{"formula": "monoclinic HfO2", "sg": "P21/c", "case": "Pd on Hf's site, charge -3, spin 1/2, about C1 symmetry", "xc": "HSE06", "total spin population on the Hf atoms [electrons]": 0.02, "total spin population on the O atoms [electrons]": 0.21, "total spin population on the Pd atoms [electrons]": 0.77}